| crystal | case | theory | remark | net atomic charge on Xe (Bader) [e] | max. glass-atom displacement [Å] | strain energy E_strain of the host glass [eV] |
|---|---|---|---|---|---|---|
| organosilicate glass (SiCOH) with one methyl group to each Si (modelled as Si22C22O33H66) | one Xe atom, at one cell's bottleneck, centred 1.53 Å from the nearest atom of the undisturbed glass, closest contact Xe to H 2.87 Å, at the transition state | r²SCAN+rVV10 | the glass is a bond-switching model; what the saddle joins is unconfirmed; one of the path's saddles is unconfirmed, so the barrier may be too low; a lower path may be missing; the top is approximate, as no saddle converged | 0.04 | 1.41 | 0.50 |
| amorphous SiCN:H dielectric whose H atomic fraction is 39% (represented by Si36N22C28H54) | one Xe atom, transition-state structure in one cell's limiting constriction, whose centre lies 1.57 Å from the nearest atom of the undistorted network, shortest contact 2.81 Å from guest Xe to host H | r²SCAN+rVV10 | the glass is a bond-switching model | 0.02 | 1.65 | 0.47 |